DFT results

At the rev-vdW-DF2 level, the reaction Mo(CH3NCH2)(N(CH3)2)3* → Mo(N(CH3)2)3* + CH3NCH2* on Si-terminated hexagonal MoSi2(10-11) (remark: this method missed its lab check; no saddle, as the path falls straight to the products) shows a forward barrier on the proposed reaction coordinate, measured from the adsorbed reactant of 0.09 eV.

According to rev-vdW-DF2, outward hopping of H atoms at the IrAl(110) surface with Al/Ir termination (2.0 × 10¹⁴ H atoms/cm², migration from the most favorable site 2.15–4.3 Å deep to the most favorable one no deeper than 2.15 Å) (remark: not checked against measurements) has a ZPE-uncorrected overall barrier of 0.30 eV, a zero-point energy correction to the barrier of -0.01 eV and a rate prefactor ν at 300 °C of 8e+12 s⁻¹.

At the DFT (r2SCAN) level, the Ge(Ni) defect in NiSi in Pnma shows a Bader charge on Ge of -0.17 e, a local magnetic moment on Ge of 0.0 μB, a relaxation volume of 9.8 Å^3, a nearest Ge–Si separation of 2.44 Å and a nearest Ge–Ni separation of 2.58 Å.

At the r2SCAN+rVV10//rev-vdW-DF2 level, the reaction 1/2 [IrCl3]2(g) + 1/2 Si2H6(g) → IrSi(s) + 3 HCl(g) (remark: this method missed its lab check, putting depositions too far uphill) shows a ΔE_elec of reaction of -3.70 eV, a ΔG at 200 °C with each gas at 1 bar of -4.90 eV, a ΔG at 300 °C with each gas at 1 bar of -5.14 eV and a ΔG at 400 °C with each gas at 1 bar of -5.37 eV.